Within HSE06, the (010) surface of RbSb in P21/c (14.3 Å film) is found to have a work function of 3.00 eV. Within PET-OMAD-S (machine-learned potential), the neutral V(Nb) defect (site 4 of 4) in Nb4Se10W in Cm, No. 8 (45-atom supercell, elemental reference states) (remark: doubtful: it includes the strain energy of another functional's geometry) is found to have a formation energy of 4.64 eV. Within HSE06, C3NNb2Ti2 in R-3m, No. 166 is found to have a calculated band gap of 0.00 eV. Within r2SCAN, the Si(Ge) defect in GeRh3Y2 in R-3m, No. 166 (1 out of 4) is found to have a substitution energy of -0.48 eV. The neutral Va(V) defect (14-fold site) in Mn4V3W in Pmmm, No. 47 (32-atom supercell, elemental reference states) was studied in PBEsol, where its formation energy equals 3.27 eV. Within HISS, the (11-20) surface of PdAu3In3Sn3 in P3m1 (4.4 Å film) is found to have a calculated band gap of 0.00 eV. La3O6Sc in R3, No. 146 was studied in r2SCAN, where its bulk modulus equals 119 GPa. The (010) surface of Cl3RbSn in Amm2, No. 38 (19.0 Å thick film) was studied in PBEsol+D3 (remark: doubtful: the cells may differ in a second way, such as a distortion that only some of them made, so their differences needn't come from the stated change), where its calculated smallest direct gap equals 1.824 eV.